Calculated properties

At the r²SCAN level, Ba$_2$Mn$_3$As$_2$O$_2$ (I4/mmm) shows a field gradient Vzz (Ba) of -2.96 ×10²¹ V/m², a field gradient's asymmetry (Ba) of 0.06, a quadrupole coupling size (Ba) of 16.9 MHz, a highest NQR line (Ba) of 8.45 MHz, a field gradient Vzz (As) of 1.15 ×10²¹ V/m² and a field gradient's asymmetry (As) of 0.26. According to r²SCAN+U+rVV10, K2PbVCl6 (P-1) has a distance to the next valence band of its spin of 0.00 eV. According to HSE, Cu2CoFe3(PO4)6 (R3) has a theoretical band gap of 1.1 eV. At the HSE level, Cs$_2$Y$_2$PaSe$_6$ (C2/m) shows a theoretical band gap of 2.1 eV. At the r²SCAN level, Y2IrSe (R-3m) shows a mean interband ε2 from 800 to 2500 nm of 8.1. At the r²SCAN shifted to the HSE06 gap level, Ba$_2$SrTeO$_6$ (Fm$\bar{3}$m) shows an onset of direct absorption at 10 per μm of 6.63 eV, a direct absorption at 589 nm of 0.00 per μm and an efficiency of an ideal solar cell 0.5 μm thick by direct absorption of 0.0 %. At the r²SCAN level, SmFe4Al8 (I4/mmm) shows an absorption of a small sphere in water (400 to 700 nm) of 14 μm²/μm³ and an absorption of a small sphere in water (700 to 1350 nm) of 5.5 μm²/μm³. According to r²SCAN, MnNi4Ga (C2/m) has a field gradient Vzz (Mn) of 0.96 ×10²¹ V/m², a field gradient's asymmetry (Mn) of 0.61, a quadrupole coupling size (Mn) of 7.69 MHz, a highest NQR line (Mn) of 2.17 MHz, a field gradient Vzz (Ga) of 0.27 ×10²¹ V/m² and a field gradient's asymmetry (Ga) of 0.16. According to r²SCAN+U, Eu2Co3O8 (C2/m) has an energy above hull of 70 meV/atom and a density of 6.81 g/cm³. According to r²SCAN, magnesium oxide (P6$_3$mc) has an elastic constant (C11) of 201 GPa, an elastic constant (C12) of 106 GPa, an elastic constant (C13) of 78.5 GPa, an elastic constant (C33) of 204 GPa and an elastic constant (C44) of 50.6 GPa. At the r²SCAN+rVV10 level, Cs2RbBi2Cl9 (P321) shows a hole mass (in the ab plane) of 3.1 m_e and a hole mass (along c) of 0.74 m_e. According to r²SCAN shifted to the HSE06 gap, AlSnSbO6 (P-31c) has a refractive index at long wavelengths of 1.91, an electronic permittivity of 3.64, a refractive index at 589 nm of 1.94, a birefringence at long wavelengths of 0.056, a birefringence at 589 nm of 0.055 and a Abbe number of 38.